Computed values

Calculations on the (100) surface of rutile TiO2 [P42/mnm] (4.6 Å film) with WC yield an electron affinity χ of 4.72 eV. In the lab, TiO2 (rutile, P42/mnm) shows an electron affinity of 3.9 eV (approximate). With PET-OMat-S (machine-learned potential), we obtain for the (112̄0) surface plane of BaBiHfSb [R3m] (4.4 Å slab) a surface energy of 0.39 J m⁻². With DFT-PBEsol, we obtain for the (100) surface plane of Si₂Sn [I4/mmm] (8.3 Å slab) a surface energy of 0.90 J m⁻². With DFT (LDA), we obtain for the neutral P vacancy (site 1 of 2) in Al₆NP₅ [P31m] (36-atom supercell, referenced to the pure elements) (remark: doubtful: it includes the strain energy of another functional's geometry) a formation enthalpy of 3.69 eV. With DFT-PBEsol, we obtain for NiPd₂Pt₂ [Cm] an average DOS within approximately ±0.4 eV of the Fermi level of 1.546 states/eV per atom, a spin polarisation near the Fermi level of -24.08 %, a maximum spin magnetic moment on a single atom of 0.781 μB and an enthalpy of mixing ΔH_mix from the C2/m end members Pt₂Ni₃ and Pt₂Pd₃ of 23.06 meV per atom. With HSE06@PBE, we obtain for the (010) surface of SnGeSTe [Cm] (8.4 Å film) a theoretical direct band gap of 1.473 eV. Calculations on Mg₂O₈Pt₃ [R3̄m] with DFT-PBEsol yield a volume per atom of 11.7 Å^3/atom. With LAK, we obtain for Br replacing S (3-fold site) in PbS₂Zn [R3m] (1 of 14 replaced) (remark: doubtful: it includes the strain energy of another functional's geometry) a substitution energy E_sub of 0.28 eV. With EAM (force field), we obtain for the (001) surface of TiCu2 [Cmcm] (6.5 Å film) a surface energy of 1.56 J m⁻². Calculations on the (112̄0) surface plane of norsethite BaC₂MgO₆ [R3̄m] (10.1 Å slab) with r²SCAN+D4 (remark: doubtful: it includes the strain energy of another functional's geometry) yield a surface energy of 1.00 J m⁻². Calculations on SeTeW [P6₃mc] with DFT (LDA) (remark: doubtful: it includes the strain energy of another functional's geometry) yield an enthalpy of mixing ΔH_mix from the P63/mmc end members WTe₂ and WSe₂ of 25.45 meV per atom. With DFT-PBE, we obtain for Nb replacing W (next to 10 Si) in GeSi₃W₂ [Cmmm] (1 of 8 replaced) an average DOS within approximately ±0.4 eV of the Fermi level of 0.202 states/eV per atom.